Formula, Symmetry, System, Method, Unit-cell parameter a [angstrom], Length of lattice vector b [angstrom], c lattice constant [angstrom], Average bond length at the dopant site (2 nearest neighbors) [angstrom], Volume change per atom [%]
Au₂P₃, No. 12, "Ag_Au (2-fold site), sublattice concentration 1/12", r2SCAN, 5.917, 14.43, 4.721, 2.397, 0.064